AlCd2AgSe4 (space group I-42m) | r2SCAN+rVV10 and r2SCAN | maximum longitudinal piezoelectric stress coefficient: 0.29 C m⁻² | maximum d33 over all directions: 6.4 pC/N | largest shear piezoelectric modulus d: 13.0 pC/N | magnitude of the hydrostatic piezoelectric strain constant: 0.0 pC/N | largest longitudinal open-circuit electric field per unit uniaxial stress: 75.5 mV m/N | largest electromechanical coupling k_t²: 1.1 %
Ru3Ti2Sb2 (space group R3m) | r2SCAN | single-crystal elastic constant C11: 329 GPa | single-crystal elastic constant C12: 133 GPa | single-crystal elastic constant C13: 126 GPa | single-crystal elastic constant C33: 313 GPa | single-crystal elastic constant C44: 86.3 GPa | single-crystal elastic constant C14: 3.3 GPa
Sc2Se3 (scandium(III) selenide) (space group R-3), T/K = 300 | r2SCAN | 50% thermal conductivity accumulation frequency: 49 cm-1 | 90% thermal conductivity accumulation frequency: 115 cm-1
LiTaO3 (lithium tantalate) (space group Cmcm), n-type carriers | r2SCAN with spin–orbit coupling | maximum S²σ/τ at 300 K for abs(S) ≥ 100 μV/K: 8.1 ×10¹⁰ W/(m K² s)